Computed values

ordered In0.25Al0.75As in P-43m, no. 215, nickel substituting for aluminum, ordered phase of the alloy; r²SCAN (remark: this charge state isn't settled); nearest-neighbour Ni–As distance, charge state +1: 2.35 Å; magnitude of the Ni displacement from its lattice site for defect charge +1: 0.00 Å